Computed values

With r2SCAN, we obtain for •Si(Si)_3 with added CH₃ near the interface between HfO₂ and Si(001) (in the silicon, 0.6 Å away from interface 1 with HfO₂, top (001) face) (remark: one site in one model; shallow levels aren't counted; a lower structure may be missing; its depth differs with its charge) a charge state of lowest formation energy over the whole Si band gap of 0.00 e.
Calculations on a C atom (bonded to 3 H and N; one of 6 alike) of intact adsorbed ZrCp(NMe2)3 on clean NiSi(010) surface (indexed in Pnma with b as the shortest axis) (adsorption density 0.44 nm⁻²) with PBEsol ΔSCF on r2SCAN+rVV10 geometries (remark: its lab check passed, but had no case like this; the thin slab distorts; the surface is metastable, as it has a lower form; partly dissociated, with a bond stretched by over 18%; a charge-transfer final state, so the main line may lie higher) yield a C 1s binding energy (referenced to the Fermi level, calibrated to one measured line) of 286.06 eV.
Calculations on one N2 molecule in amorphous Ga₂O₃ network (at one cell's bottleneck, in a ring of 6 Ga and 6 O atoms, centred 1.16 Å from the nearest atom of the undisturbed glass, closest contact N to O 2.31 Å, at the transition state) with r2SCAN+rVV10 (remark: a learned potential made the glass; bonds of the glass change; for the intact gas, which may also react with the glass; a lower path may be missing) yield a harmonic wavenumber ν̃ of the highest-frequency guest mode in a rigid glass matrix of 2380 cm^-1, a 2nd highest harmonic vibrational wavenumber of the guest in the rigid glass of 420 cm^-1, a 3rd highest harmonic normal-mode frequency of the gas species with the glass network fixed of 270 cm^-1, a 4th highest harmonic eigenfrequency of the guest with the glass immobilised of 240 cm^-1 and a 5th highest harmonic eigenfrequency of the guest with the glass immobilised of 180 cm^-1.
Calculations on the reaction TiCl3* → TiCl2* + Cl* (further dissociation; following TiCl4 → TiCl3* + Cl*; the grafted Ti is bonded to two O of the surface) on bare monoclinic ZrO2(-111) (1.33 nm² cell) with RPBE//r2SCAN+rVV10 (remark: not checked against measurements) yield a reaction energy ΔE of -0.05 eV.